First-principles data

When the band of the rock of CH3 bonded to O (2 modes per cell) at the reacting site after the step O-HfCl3* + MeOH → O-HfCl2(OMe)* + HCl (earlier: HfCl4 binds at O-H and loses Cl as HCl) on α-cristobalite SiO2(101) with 4.9 single silanols per nm² (1.6 nm² cell) is calculated with rev-vdW-DF2 (remark: not checked against measurements; the product may have lower forms), the absolute IR intensity A per cell (E-field perpendicular to the surface) is 1.8 km/mol. We ran DFT (PBEsol) on the band of the rock of NH2 bonded to Mo (one mode per cell) at the reacting site after the step N-MoF5* + NH3 → N-MoF4(NH2)* + HF (earlier: MoF6 binds at N-H and loses F as HF; one surface proton had also moved) on β-Si3N4(0001) with 6.0 NH2 and 6.0 NH per nm² (1.5 nm² cell) (remark: not checked against measurements; the product may have lower forms; rough, from few k-points) and found that its per-cell infrared absorption intensity summed over x and y in the surface plane is 130 km/mol. When the band of the bend of H bonded to two Si (one mode per cell) at the reacting site after the step SiH2Cl* → SiH* + HCl(g) (at two bonded surface atoms (Si-SiH2Cl and Si-H)) on otherwise H-covered Si(110) (1.3 nm² cell) is calculated with rev-vdW-DF2 (remark: not checked against measurements; the product may have lower forms), the absolute IR intensity A per cell (E-field perpendicular to the surface) is 1.5 km/mol. We ran DFT (PBEsol) on the band of the Si-H stretch of SiH2 bonded to N and O (the lower in wavenumber of 2 such; one mode per cell) at the reacting site before the step O-H* + O-SiH2(NEt2)* → (O)2SiH2* + HNEt2 (earlier: SiH2(NEt2)2 binds at O-H and loses NEt2 as HNEt2) on a-InGaZnO4 (6.9 OH/nm²) (cell area 1.2 nm²) (remark: not checked against measurements; one small patch, and a learned potential made the glass; rough, from few k-points) and found that its per-cell infrared absorption intensity summed over x and y in the surface plane is 19 km/mol.